| crystal | symmetry | case | functional | work function [eV] |
|---|---|---|---|---|
| Co4Be3Ga2 | P4/mmm | (010) surface | DFT (r2SCAN) | 4.26 |